Q: What does B3LYP-D4/C-PCM give for Si-Br acid hydrolysis of Si(SiH3)3-Br with H3O⁺ (halogen-etched Si cluster model, aqueous) (explicit solvation by 6 further H2O, 1 mol dm⁻³ etchant, by an associative mechanism) (remark: this method missed its lab check; probably too high, as the hydronium must stay beside the bond)?
A: The ΔG at 25 °C from the lower to the upper of the two points defining the ωB97M-V barrier is 44.3 kJ mol⁻¹.

Task: estimate the B3LYP-D4/C-PCM result for the aqueous reaction of H3PO4 with Si(NH2)2(OH)–NHSiH3 (a molecular model of silicon nitride) to cleave the Si–N linkage (explicit solvation by 6 further H2O, 1 mol dm⁻³ etchant, by an associative mechanism) (remark: this method missed its lab check; probably overstates the barrier, as another protonated group would leave first; another path, with a much lower barrier, may be taken instead; ωB97M-V's Si-N barriers are far below those from measured etch rates).
Answer: ΔG at 25 °C from the lower to the upper of the two points defining the ωB97M-V barrier 49.0 kJ mol⁻¹

Task: estimate the B3LYP-D4/C-PCM result for aqueous-phase Br2 oxidation of the Si-H bond, with Si(OSiH3)3-H as a cluster model of the native oxide of silicon (3 additional explicit water molecules, 1 M etchant, single-step oxidation) (remark: this method missed its lab check).
Answer: ΔG at 25 °C from the lower to the upper of the two points defining the ωB97M-V barrier 67.5 kJ mol⁻¹

Task: estimate the B3LYP-D4/C-PCM result for the aqueous reaction of water with the InAs model cluster In(OH)2(H2O)-AsH2 that breaks the In–As bond (without additional explicit water molecules, etchant 1 mol L⁻¹, hydrolysis route) (remark: this method missed its lab check; the metal has fewer neighbors than in many solids, so may react far more easily than its film; the metal may hold too few waters; ωB97M-V's barriers on metals are below measured ones).
Answer: ΔG at 25 °C from the lower to the upper of the two points defining the ωB97M-V barrier 108.1 kJ mol⁻¹